Simulation summary

Task: estimate the one-shot HSE06 on r²SCAN+rVV10 orbitals and geometries result for free-standing ZrO₂(111) (cubic P4̄3m parent phase, thickness of 5 cation layers) (biaxial strain -4.5%, clean termination, constrained to the original symmetry) (remark: not checked against measurements; keeps its phase only while its symmetry is held; the k-mesh can miss a band edge).
Answer: electron affinity (from the bulk band edge, polarization's positive face) 2.79 eV and electron affinity (from the bulk band edge, polarization's negative face) 2.43 eV

Task: estimate the one-shot HSE06 on r²SCAN+rVV10 orbitals and geometries result for a free-standing rutile (P42/mnm) TiO₂(110) slab with 6 cation layers (2×1 in-plane supercell, bare slab, 1 La replacing Ti plus 1 F replacing O in a 38 Å² cell, dopants one cation layer below the surface) (remark: not checked against measurements; one-shot gaps come out too wide in this compound; the k-mesh can miss a band edge).
Answer: electron affinity (face near the dopants) 4.78 eV, electron affinity (far face) 4.34 eV and theoretical band gap (counting any surface states) 3.89 eV